{"compound": "cubic Mg3O4Zn", "space_group": "#221", "method": "rigid-ion Morse (force field)", "bulk modulus [GPa]": 173}
{"compound": "WMo", "space_group": "R-3m", "method": "WC", "density of states within about 0.2 eV of the Fermi level [states/eV per atom]": 0.761, "mean Fermi velocity [10⁵ m/s]": 6.848}
{"compound": "monoclinic HfO8Ti3", "space_group": "#10", "method": "DFT-PBE", "volume [Å³/atom]": 11.2}
{"compound": "ceria (CeO2)", "space_group": "Fm-3m", "method": "DFT-r2SCAN", "static permittivity": 28.5, "lab value": "static permittivity 26 (cubic)"}